First-principles data

Crystal	Symmetry	Case	Theory	Formation energy [eV atom⁻¹]
AlGaN2	P3m1	P3m1 ordering, 33% unlike pairs	PBE+D3	-0.94
L12 AgAu3	Pm-3m	-	optB88-vdW	-0.05